{"compound": "ZB gallium monoarsenide", "system": "tungsten interstitial defect, charge +1, spin 1/2, about C3v symmetry, nucleus: As with 4 Ga at 2.48 to 2.59 Å and 1 W at 2.78 Å, 2.78 Å from the atom with the most spin, mean of 3 alike", "method": "r²SCAN on HSE06 geometries", "remark": "the isotropic part lacks core polarization; in a test radical the isotropic part was over 25% off the all-electron value", "isotropic ⁷⁵As hyperfine coupling a [MHz]": 19.0, "axial ⁷⁵As hyperfine coupling b (A∥ = a + 2b) [MHz]": 21.1}